First-principles data

Q: What does r²SCAN give for LaAu3Al7 (R-3c)?
A: The closest Au–Al contact distance is 2.59 Å and the closest La–Au contact distance is 3.29 Å.

Task: estimate the r2SCAN+rVV10 result for Bi2 Pt2 Sr1 (P21/m).
Answer: electronic DOS at the Fermi energy 0.40 per eV per atom